Computed values

Formula, System, Theory, Remark, Quadrupole coupling C_Q of ¹⁷O [MHz], Field-gradient asymmetry η
InGaZnO4 in the amorphous phase, "O atom (bonded to 1 In, 1 Ga and 2 Zn; 3.44 Å from the defect) at an O vacancy holding one H (charge -1; as H on metal; the missing O was bonded to 1 In, 1 Ga and 1 Zn; nearest metals Ga at 1.8 Å, Zn at 2.1 Å, In at 2.6 Å, Zn at 2.7 Å and Zn at 3.3 Å)", r2SCAN meta-GGA, "such values missed their lab check; a learned potential made the glass; it may ionize in a larger cell; metals trap two of the electrons, and in HSE06 such forms are almost never as stable as charge +1; includes a lasting rearrangement of the glass", -1.11, 0.55